First-principles data

According to DFT (PBE), TaVS5 (Pmm2) (at 9 GPa) has an electronic density of states near the Fermi level (within about 0.4 eV) of 0.551 states/eV per atom, a spin polarisation in the vicinity of the Fermi level of 4.07 % and a largest on-site spin moment of 0.232 μB.
According to DFT (PBE), tetragonal NiCoSi4 (I41/amd) (-0.8% [110] uniaxial strain) has a mean atomic volume of 13 A^3/atom.
At the Stillinger-Weber (force field) level, orthorhombic Zn3SSe2 (Cmc21) (-1.5% equibiaxial strain in (100)) shows a strain-induced change in total energy of 3.942 meV/atom and a mean in-plane stress (negative in compression) of -1.934 GPa.
According to MACE-MPA-0 (machine-learned potential), trigonal CuAgIrRu (P3m1) has a C44 of 37.86 GPa, a Poisson's ratio (Voigt–Reuss–Hill average) of 0.332, a polycrystalline P-wave velocity of 4.382 km s⁻¹, a speed of sound (shear waves, polycrystal) of 2.197 km s⁻¹ and a Debye temperature ΘD from the average sound velocity of 300.5 K.
At the DFT (PBEsol) level, rhombohedral InHg (R-3m) (lattice parameters set to TlIn values) shows an electronic density of states near the Fermi level (within about 0.2 eV) of 0.471 states/eV per atom and an average vF of 11.47 10⁵ m/s.
According to DFT (PBEsol), cubic PtNi3 (Pm-3m) (lattice parameters set to Ni3Fe values) (remark: without LO-TO splitting) has a maximum zone-center phonon frequency (no LO-TO splitting) of 328 cm⁻¹.
According to MS2, hexagonal titanium monosulfide (P63/mmc) (+1% [0001] uniaxial strain) has a theoretical band-gap energy of 0.0 eV.
According to PW91, trigonal Hg2AsI (P3m1) has an electronic density of states near the Fermi level (within about 0.2 eV) of 0.308 states/eV per atom and an average vF of 6.587 10⁵ m/s.